Task: estimate the r2SCAN result for YIrBi [#189].
Answer: wavelength (dip in reflectance) 550 nm and reflectance (dip in reflectance) 40 %

Task: estimate the r2SCAN+U result for Ni2Fe3P6TeO24 [#146].
Answer: sizes of spin moments (with spin-orbit coupling, Ni) 1.76 μB and sizes of spin moments (with spin-orbit coupling, Fe) 4.02 μB

Task: estimate the r2SCAN+rVV10 shifted to the HSE06 gap result for Tl3PmSb2S6 [#12] (remark: 4f levels left out).
Answer: calculated onset above band gap 0.29 eV, onset of direct absorption at 10 per μm 2.04 eV, direct absorption at 589 nm 13 per μm and efficiency of an ideal solar cell 0.5 μm thick by direct absorption 25.6 %

Task: estimate the r2SCAN result for SrPd4GaSn2 [R-3m].
Answer: interband ε2 (0.5 eV) 33, interband ε2 (0.75 eV) 19, interband ε2 (1 eV) 17, interband ε2 (1.25 eV) 15, interband ε2 (1.5 eV) 14 and interband ε2 (2 eV) 11

Q: What does r2SCAN give for Ba5LaO6 [C2/m]?
A: The width of hyperbolic range is 0.00 eV and the mean interband ε2 from 800 to 2500 nm is 1.0.

Task: estimate the r2SCAN result for CeBeSc2N4 [#63].
Answer: field gradient Vzz (Be) -0.39 ×10²¹ V/m², field gradient's asymmetry (Be) 0.65, quadrupole coupling size (Be) 0.494 MHz, highest NQR line (Be) 0.264 MHz, field gradient Vzz (Sc) 0.44 ×10²¹ V/m² and field gradient's asymmetry (Sc) 0.15

Q: What does r2SCAN shifted to the HSE06 gap give for RbH2PO4·H2O [#14]?
A: The refractive index at long wavelengths is 1.50, the electronic permittivity is 2.24, the refractive index at 589 nm is 1.51, the birefringence at long wavelengths is 0.017, the birefringence at 589 nm is 0.018 and the Abbe number is 87.

Q: What does r2SCAN give for Hf2AuSi2 [#127]?
A: The colour CIELAB (L*) is 75, the colour CIELAB (a*) is 2, the colour CIELAB (b*) is 1 and the colour CIELAB (C*) is 2.

Q: What does r2SCAN give for Mg2IrGe2 [#12]?
A: The interband ε2 (3 eV) is 13 and the interband ε2 (5 eV) is 7.5.

Task: estimate the r2SCAN result for Sc4NiPt5 [#12].
Answer: states at the Fermi level per eV per atom of its element (Sc 3d) 0.61, states at the Fermi level per eV per atom of its element (Ni 3d) 0.80 and states at the Fermi level per eV per atom of its element (Pt 5d) 0.18

Task: estimate the r2SCAN result for Ni2ZrSi [P63/mmc].
Answer: log moment slope with log volume 3.79 and hydrostatic bulk modulus 186 GPa

Task: estimate the r2SCAN result for BaSrNb4O12 [P4/mmm].
Answer: hole mass (in the ab plane) 2.2 m_e and hole mass (along c) 2.3 m_e